Calculated properties

C1 Ge3 Si3 Zr1 [No. 156] by SCAN+rVV10 → formation enthalpy -0.03 eV per atom
ordered Cd₀.₅Hg₀.₅S₀.₂₅Te₀.₇₅ [No. 156] by TM → formation enthalpy -0.20 eV per atom
In1 Pu1 [No. 123] by SevenNet-0 (machine-learned potential) → formation enthalpy -0.38 eV per atom
Ag1 Al3 Ni2 [No. 156] by RPA@PBEsol (remark: doubtful: it includes the strain energy of another functional's geometry) → formation enthalpy -0.16 eV per atom
Ti4CoPd [P4/mmm] by r²SCAN → formation enthalpy -0.37 eV per atom
Ba2SiSSe3 [P21/m] by PBEsol → formation enthalpy -1.52 eV per atom
Pt2PdSi2 [P4/mbm] by PBEsol → formation enthalpy -0.57 eV per atom
Sc3As4 [I-43d] by r²SCAN → formation enthalpy -1.04 eV per atom